NbLa6O12 (R-3) / MACE-MPA-0 (machine-learned potential) / mean atomic volume: 16 A^3/atom
HgZn2MgSSe3 (Pm) / DFT (PBEsol) / calculated energy band gap: 0.6 eV
Ga4YbMg (P-6m2) / DFT (r2SCAN) (remark: doubtful) / average DOS within approximately ±0.4 eV of the Fermi level: 1.064 states/eV per atom
FeSbSe(010) surface (P21/c), 12.1 Å film / HISS / calculated energy band gap: 0.6 eV